DFT results

a single Ru adatom on Ag(111) under 1.5% of biaxial tension was studied in r²SCAN+rVV10, where its dTS(ad–Ag), shortest, lowest-barrier hop equals 2.62 angstrom, its adatom height at the transition state of the easiest hop, relative to the clean surface's outermost atom equals 1.94 angstrom, its Bader charge at the saddle point of the lowest-barrier hop equals 0.15 e and its magnitude of the adatom's Hirshfeld magnetic moment (spin only) at the easiest hop's transition state equals 2.83 μB.